Calculated properties

We ran rev-vdW-DF2 on tetragonal CoFeSe₂ (P4̄m2) and found that its calculated density is 6.325 g/cm³, its mean NN distance is 2.297 Å, its lattice constant a is 3.646 Å, its cell length c is 5.386 Å and its ⟨dNN⟩ (Co site, 8-fold coordination) is 2.437 Å.
When orthorhombic NbCoCu (Imma) ((001) in-plane biaxial strain of -1.6%) is calculated with PBEsol, the volume is 12.6 Å3/atom.